At the DFT (r2SCAN) level, a Zn atom (bonded to 3 O; to 4 O without the defect; 2.54 Å from the defect) at interstitial H (charge -1; as a hydroxyl; nearest metals Zn at 2.5 Å, Zn at 2.6 Å, Ga at 2.7 Å, Zn at 2.8 Å and Ga at 3.2 Å) in amorphous phase of InGaZnO₄ (3 K/ps quench) (remark: not checked against measurements; a learned potential made the glass; metals trap two of the electrons, and in HSE06 such forms are almost never as stable as charge +1; includes a lasting rearrangement of the glass; without the cell's charged background, about 0.2 eV higher per unit of positive charge; with the core hole its sign may differ) shows an initial-state Zn 1s binding-energy shift (relative to its element's mean in the defect-free film) of 0.90 eV and an initial-state Zn 1s binding-energy shift (relative to the same atom without the defect) of 0.76 eV.